Calculated properties

Compound	Symmetry	Functional	Result
Mn1 Rb2 S2 Se1	#12	r2SCAN+rVV10	cell volume per atom 29.8 Å3/atom
Bi1 Ge2 La2	#65	r2SCAN+rVV10	cell volume per atom 27.0 Å3/atom
F4 Ge2 O1	#9	r2SCAN+rVV10	VB1–VB2 splitting 0.16 eV
MnFeRu2	P4/mmm	DFT (r2SCAN)	electric field gradient Vzz at Mn -0.08 ×10²¹ V/m²; (Vxx − Vyy)/Vzz at the Mn site 0.65; magnitude of e²qQ/h at the Mn site 0.651 MHz; highest Mn NQR frequency 0.182 MHz; electric field gradient Vzz at Fe 1.24 ×10²¹ V/m²; (Vxx − Vyy)/Vzz at the Fe site 0.76
Li3 Mg2 O6 Ta1	#12	DFT (r2SCAN)	electron band mass 1.60 m_e
LiPb2SbSe4	Imma	r2SCAN+rVV10	E_f -0.66 eV atom⁻¹
Si3 Zr5	#140	DFT (r2SCAN)	L* 75; CIELAB red-green coordinate a* 0.00; colour coordinate b* 4; CIELAB chroma 4
Au1 Cu1 Pd1 Pt1	#99	DFT (r2SCAN)	n(Pd 4d) per atom summed over filled states 9.3; band center ε_4d − EF of occupied Pd states -2.37 eV; n(Pt 5d) per atom summed over filled states 9.1; band center ε_5d − EF of occupied Pt states -2.90 eV; n(Cu 3d) per atom summed over filled states 9.8; band center ε_3d − EF of occupied Cu states -2.31 eV
FrTbZnSe3	Cmcm	r2SCAN+rVV10	cell volume per atom 30.4 Å3/atom
Pa1 S4 Tl3	#65	r2SCAN+rVV10 shifted to the HSE06 gap	n∞ 2.75; optical dielectric constant 7.57; index of refraction at 589 nm 3.12; optical birefringence (λ → ∞) 0.147; optical anisotropy Δn (589 nm) 0.256; threshold energy for direct absorption of 1 per micrometer 2.03 eV
C₄H₉B₅La₂O₁₅	#9	r2SCAN+rVV10 shifted to the HSE06 gap	threshold energy for direct absorption of 1 per micrometer 6.64 eV; computed blueshift of the absorption onset from the bandgap 0.07 eV; threshold energy for direct absorption of 10 per micrometer 7.23 eV; α_direct at λ = 589 nm 0.00 per μm; ideal solar conversion efficiency of a 0.5 micron thick PV cell without phonon-assisted absorption 0.0 %
Ge7 Si25	#1	DFT (r2SCAN)	n-type DOS effective mass 1.4 m_e; electron effective density of states (Nc) at 300 K 4.2e+19 per cm³; energy offset of the second conduction band from the first 0.00 eV; mh 0.31 m_e; mdh* 0.68 m_e; effective valence band density of states (300 K) 1.4e+19 per cm³
Mg4 N8 Nb3 Ti1	#166	DFT (r2SCAN)	n(Ti 3d) per atom summed over filled states 2.3; band center ε_3d − EF of occupied Ti states -4.25 eV; n(Nb 4d) per atom summed over filled states 3.2; band center ε_4d − EF of occupied Nb states -4.80 eV; n(N 2p) per atom summed over filled states 4.4; band center ε_2p − EF of occupied N states -4.57 eV
Bi1 La2 Rb3 Se6	#12	r2SCAN+rVV10	n(Rb 4p) per atom summed over filled states 6.0; band center ε_4p − E_VBM of occupied Rb states -10.16 eV; n(La 5d) per atom summed over filled states 1.7; n(La 4f) per atom summed over filled states 0.2; band center ε_4f − E_VBM of occupied La states -0.56 eV; n(Bi 6s) per atom summed over filled states 2.0
Al1 O4 P1	#2	DFT (r2SCAN)	mean net atomic charge of Al from Bader analysis 2.60 e; mean net atomic charge of P from Bader analysis 3.95 e; mean net atomic charge of O from Bader analysis -1.64 e
Ba1 Rh2 Sb1 Sn1	#129	DFT (r2SCAN)	Ba-5d N(EF) per eV per Ba atom 0.64; Rh-4d N(EF) per eV per Rh atom 0.80; Sn-5s N(EF) per eV per Sn atom 0.039; Sn-5p N(EF) per eV per Sn atom 0.70; Sb-5s N(EF) per eV per Sb atom 0.054; Sb-5p N(EF) per eV per Sb atom 0.50
C4H20Cl4CoN2O4	P-1	r2SCAN+U+rVV10	pressure derivative of the band gap 0.6 meV/GPa; computed change in band gap per unit volumetric strain -0.01 eV; computed logarithmic volume derivative of the minimum direct bandgap 0.28 eV; logarithmic volume derivative of the magnetic moment -0.01; bulk modulus (K) 17.9 GPa
Ba2Cu3AlGe4	P-4m2	DFT (r2SCAN)	mean net atomic charge of Ba from Bader analysis 1.22 e; mean net atomic charge of Cu from Bader analysis -0.20 e; mean net atomic charge of Al from Bader analysis 1.50 e; mean net atomic charge of Ge from Bader analysis -0.84 e
Au1 Zr1	#129	DFT (r2SCAN)	electric field gradient Vzz at Zr 4.69 ×10²¹ V/m²; (Vxx − Vyy)/Vzz at the Zr site 0.00; magnitude of e²qQ/h at the Zr site 20.0 MHz; highest Zr NQR frequency 5.99 MHz
Bi2 K2 Sn1	#12	r2SCAN+rVV10	E_f -0.38 eV atom⁻¹
B2 Ni3 Zn1	#12	DFT (r2SCAN)	plasma energy ħω_p 3.76 eV; rms Fermi velocity ⟨v_F²⟩^(1/2) 3.98 ×10⁵ m/s; ρ0 × λ 14.9 ×10⁻¹⁶ Ω m²; ωp,min 3.11 eV; maximum Drude plasma frequency 4.34 eV; best-axis ρλ 11.3 ×10⁻¹⁶ Ω m²
Pd3Zn2In	P4/mmm	DFT (r2SCAN)	stiffness matrix element C11 156 GPa; stiffness matrix element C12 154 GPa; stiffness matrix element C13 137 GPa; stiffness matrix element C33 180 GPa; stiffness matrix element C44 71.2 GPa; stiffness matrix element C66 67.3 GPa
Ca1 Cu1 In3	#62	DFT (r2SCAN)	cell volume per atom 23.0 Å3/atom
B4 Bi2 Ca1 O10	#2	r2SCAN shifted to the HSE06 gap + SOC	n (λ = 589 nm, E at 3° to b) 1.94; principal refractive index at 589 nm (axis inclined 49° to c) 2.00; refractive index at 589 nm for light polarized at 32° to a 2.01
Fe1 La2 Mg4 Rh1	#38	DFT (r2SCAN)	E_f -0.19 eV atom⁻¹
LuFe6Sn6	P6/mmm	DFT (r2SCAN)	n(Sn 5s) per atom summed over filled states 1.4; band center ε_5s − EF of occupied Sn states -8.13 eV; n(Sn 5p) per atom summed over filled states 2.9; band center ε_5p − EF of occupied Sn states -3.89 eV
Ti5CuIn4	P4/mmm	DFT (r2SCAN)	n(Ti 3d) per atom summed over filled states 2.9; band center ε_3d − EF of occupied Ti states -1.34 eV; n(Cu 3d) per atom summed over filled states 9.6; band center ε_3d − EF of occupied Cu states -3.42 eV; n(In 5s) per atom summed over filled states 1.1; band center ε_5s − EF of occupied In states -6.30 eV
Fe1 Ir1	#141	DFT (r2SCAN)	computed Eg^SOC 0.00 eV
Co2 Ga1 Hf2	#127	DFT (r2SCAN)	maximum spin moment within an atomic sphere 1.22 μ_B; splitting between spin-up and spin-down bands averaged over the top 1 eV of filled states 0.062 eV; splitting between spin-up and spin-down bands averaged over the bottom 1 eV of empty states 0.075 eV; maximal spin polarization P of the charge current 6 %; E(best non-AM order) − E(best AM order) 4.4 meV per magnetic atom
Ga1 Sb1 Zr4	#124	DFT (r2SCAN)	electric field gradient Vzz at Zr 3.47 ×10²¹ V/m²; (Vxx − Vyy)/Vzz at the Zr site 0.46; magnitude of e²qQ/h at the Zr site 14.8 MHz; highest Zr NQR frequency 4.27 MHz; electric field gradient Vzz at Ga 7.19 ×10²¹ V/m²; (Vxx − Vyy)/Vzz at the Ga site 0.00
KZn2TlSb2	P-3m1	r2SCAN+rVV10	E_f -0.27 eV atom⁻¹
Mo1 Pt6 Rh2	#136	DFT (r2SCAN)	D(EF) with spin-orbit interaction 1.03 per eV per atom